First-principles data

r2SCAN+rVV10 run on SrCaCu4S4 in P-3m1 finished: magnetic moment per atom = 0.0 μB per atom
r²SCAN run on MnNiP in P4/nmm finished: maximum local magnetic moment = 3.39 Bohr magnetons, magnetization = 0.00 T, Fermi-level spin polarization magnitude = 0.0 %, min(E_non-FM) − EFM = -180 meV per magnetic atom
r²SCAN run on Ni2Si in I4/mcm finished: formation enthalpy = -0.4 eV per atom [observed: Ni2Si (anti-PbCl2 type, low-temperature form, Pnma): formation enthalpy = -132 kJ/mol, or -0.455 eV/atom (298 K)]
r²SCAN run on Ni3VS4 in P-43m finished: maximum local magnetic moment = 0.77 Bohr magnetons, magnetization = 0.24 T, Fermi-level spin polarization magnitude = 73 %, min(E_non-FM) − EFM = 25 meV per magnetic atom
r²SCAN run on LiY2CuGe2 in Pmmn finished: magnetic moment per atom = 0.0 μB per atom
r²SCAN run on Rb2CrTe2 in Ibam finished: maximum local magnetic moment = 3.72 Bohr magnetons, magnetization = 0.23 T, Fermi-level spin polarization magnitude = 100 %, min(E_non-FM) − EFM = 8 meV per magnetic atom
r2SCAN+U run on BeV2O6 in Ama2 finished: calculated density = 2.62 g/cm3, E_hull (compound itself excluded from the hull) = 60 meV atom⁻¹
r²SCAN run on NpWB4 in Pbam (remark: the magnetic order is undecided) finished: magnetic moment per atom = 0.0 μB per atom